At the harmonic transition-state theory on rev-vdW-DF2 level, the ε-TaN(10-11) surface reaction N2H4(ad) + Br(ad) → NH2NH(ad) + HBr(ad) (N termination) (remark: this method missed its lab check on barriers) shows a log10 of the forward rate constant in s⁻¹ at 200 °C, per site at unit coverages of -5.2, a log10 of the forward rate constant in s⁻¹ at 300 °C, per site at unit coverages of -1.9, a log10 of the forward rate constant in s⁻¹ at 400 °C, per site at unit coverages of 0.4 and a common logarithm of the rate constant of the back reaction in s⁻¹ per site, at 300 °C and unit coverages of 7.4.